Crystal  Case  Theory  Remark  Mean E − E_VBM of the Ti d level in the CB [eV]  E_min − E_VBM for the Ti d level in the conduction band [eV]  top of the Ti-derived d level resonant in the conduction band, referenced to E_v [eV]  Degree of filling of the Ti d-derived band lying in the conduction band [%]  Degree of localisation on Ti of the Ti d level in the conduction band [%]
In2O3 in the Ia-3 structure with 3.12% substitution of In by Ti (9.5×10²⁰ cm⁻³)  periodic supercell, dopant charge state q = 0, site next to 6 O, undoped r2SCAN cell parameters, site point group 2, SOC not included  LAK on r2SCAN geometries  not checked against measurements; another form is close in energy, and other methods may prefer it  3.81  3.54  4.28  0.0  70
Ti-doped In2O3 (Ia-3, 6.25% of In sites substituted, 1.9×10²¹ cm⁻³)  periodic supercell, dopant charge state q = 0, site next to 6 O, undoped r2SCAN cell parameters, site point group 2, SOC not included  LAK on r2SCAN geometries  not checked against measurements; another form is close in energy, and other methods may prefer it  4.08  3.80  4.69  0.0  74